Computed values

orthorhombic Rh₂B (010) (Pnma, No. 62), 3.8 Å film | vdW-DF-cx | work function 4.95 eV
Ti₃WIr₂, (110)-oriented film, about 9 Å thick ({110} on the underlying cubic axes), with Co for the outermost Ir | HSE03 | work function 4.40 eV
MgScCu2 (P63/mmc), (10-10) surface, 11.4 Å film | HSE06 | work function 3.64 eV
tetragonal Pt₂CuZn (100) (I4/mmm, No. 139), 4.0 Å film | SOGGA | work function 5.20 eV
cubic SnPtGe (110) (F4̄3m, No. 216), 8.8 Å film | HSE06 (remark: doubtful) | work function 4.58 eV
AsTe2 (P-3m1), (10-10) surface, 14.3 Å film | HSE06 | work function 4.67 eV
tetragonal IrRhCo₂ (100) (I4̄m2, No. 119), 3.6 Å film | HSE06 | work function 4.62 eV
monoclinic Sc₆Sb₅Te (010) (C2/m, No. 12), 18.5 Å film | vdW-DF3-opt1 | work function 4.23 eV